{"compound": "amorphous SiO2 with 4.1 Si-CH3 per nm²", "system": "reaction Mo(PhEt)2 → Mo(PhEt)* + PhEt (Mo(PhEt)2 = bis(ethylbenzene)molybdenum), 1.45 nm² cell, gas at 10 Pa", "method": "transition-state theory on rev-vdW-DF2//r2SCAN+rVV10", "remark": "this method missed its lab check on sticking probabilities; a higher saddle may lie on the way; a lower path may exist; an unconfirmed saddle; from a constrained structure, not a true saddle; may include the release of crowding strain; one patch of a glass that a learned potential made; the slab may have a lower form", "log₁₀ of the net reaction rate per surface site (s⁻¹) at 150 °C, side reactions ignored": -22.0, "log₁₀ of the net reaction rate per surface site (s⁻¹) at 250 °C, side reactions ignored": -16.8, "log₁₀ of the net reaction rate per surface site (s⁻¹) at 350 °C, side reactions ignored": -13.4, "log₁₀ of the net reaction rate per surface site (s⁻¹) at 450 °C, side reactions ignored": -10.9}
{"compound": "clean (110) surface of tungsten", "system": "reaction Y(MeCp)3 → C18H20Y* + H* (by C-H scission; Y(MeCp)3 = tris(methylcyclopentadienyl)yttrium) at a full inhibitor layer of (dimethylamino)trimethylsilane (bound by SiMe3(NMe2) → SiC5H14N* + ½ H2; 2.0 per nm²), in-plane cell area 1.48 nm², pressure of the gas 10 Pa", "method": "transition-state theory on optB88-vdW//r2SCAN+rVV10", "remark": "not checked against measurements; assumes that the H is carried off; the inhibitors move aside, over an unknown barrier; with estimated vibrations", "log₁₀ of the net reaction rate per surface site (s⁻¹) at 150 °C, side reactions ignored": -5.3, "log₁₀ of the net reaction rate per surface site (s⁻¹) at 250 °C, side reactions ignored": -4.8, "log₁₀ of the net reaction rate per surface site (s⁻¹) at 350 °C, side reactions ignored": -4.5}
{"compound": "amorphous HfO2 with 6.7 OH per nm²", "system": "reaction O-H* + HfCp(OMe)3 → O-Hf(C5H5)(OMe)2* + MeOH (HfCp(OMe)3 = (cyclopentadienyl)trimethoxohafnium) at a full inhibitor layer of (dimethylamino)trimethylsilane (bound by SiMe3(NMe2) + H* → SiC3H9* + C2H7N; 2.5 per nm²), less one molecule per cell,, 1.19 nm² cell, gas at 10 Pa", "method": "transition-state theory on rev-vdW-DF2//r2SCAN+rVV10", "remark": "not checked against measurements; one patch of a glass that a learned potential made; with estimated vibrations", "log₁₀ of the net reaction rate per surface site (s⁻¹) at 150 °C, side reactions ignored": -3.2, "log₁₀ of the net reaction rate per surface site (s⁻¹) at 250 °C, side reactions ignored": -3.2, "log₁₀ of the net reaction rate per surface site (s⁻¹) at 350 °C, side reactions ignored": -3.5}
{"compound": "bare (100) face of TiN", "system": "reaction GaCl3 → GaCl2* + Cl* at a full inhibitor layer of butanethiol (bound by BuSH → C4H9S* + ½ H2; 5.6 per nm²), less one molecule per cell,, in-plane cell area 1.78 nm², pressure of the gas 10 Pa", "method": "transition-state theory on optB88-vdW//r2SCAN+rVV10", "remark": "not checked against measurements; from a constrained structure, not a true saddle; other bonds change too; the reference layer relaxed to a lower form; the top may be a constrained point on the way into the layer; with estimated vibrations", "log₁₀ of the net reaction rate per surface site (s⁻¹) at 150 °C, side reactions ignored": -0.9, "log₁₀ of the net reaction rate per surface site (s⁻¹) at 250 °C, side reactions ignored": -0.8, "log₁₀ of the net reaction rate per surface site (s⁻¹) at 350 °C, side reactions ignored": -0.7}
{"compound": "Cl(0.5 ML, fourfold hollow)/Cu(100) in a c(2×2) structure", "system": "reaction MoO2Cl2 → MoO2Cl2 (which only trades Cl with the surface, and is left with no bond to it), in-plane cell area 1.01 nm², pressure of the gas 10 Pa", "method": "transition-state theory on rev-vdW-DF2//r2SCAN+rVV10", "remark": "this method missed its lab check on sticking probabilities; a higher saddle may lie on the way; a product has no bond to the surface, and might desorb; the product can fall back, so it assumes a further step that takes 1 s; the saddle may be that of another motion", "log₁₀ of the net reaction rate per surface site (s⁻¹) at 150 °C, side reactions ignored": -9.3, "log₁₀ of the net reaction rate per surface site (s⁻¹) at 250 °C, side reactions ignored": -9.9, "log₁₀ of the net reaction rate per surface site (s⁻¹) at 350 °C, side reactions ignored": -10.3, "log₁₀ of the net reaction rate per surface site (s⁻¹) at 450 °C, side reactions ignored": -10.6}
{"compound": "clean (0001) surface of ruthenium", "system": "reaction [C8H18O3P]H* + Hf(NMe2)4 → [C8H18O3P]Hf(NMe2)3* + HNMe2 (Hf(NMe2)4 = tetrakis(dimethylamido)hafnium) at a full inhibitor layer of octylphosphonic acid (bound by OctPO3H2 → PC8H18O3* + ½ H2; 5.7 per nm²), in-plane cell area 1.57 nm², pressure of the gas 10 Pa", "method": "transition-state theory on optB88-vdW//r2SCAN+rVV10", "remark": "not checked against measurements; a lower path may exist; an inhibitor lifts off the surface, over an unknown barrier; from a constrained structure, not a true saddle; the final products' energy is unknown; with estimated vibrations", "log₁₀ of the net reaction rate per surface site (s⁻¹) at 150 °C, side reactions ignored": -116.0, "log₁₀ of the net reaction rate per surface site (s⁻¹) at 250 °C, side reactions ignored": -95.1, "log₁₀ of the net reaction rate per surface site (s⁻¹) at 350 °C, side reactions ignored": -80.9}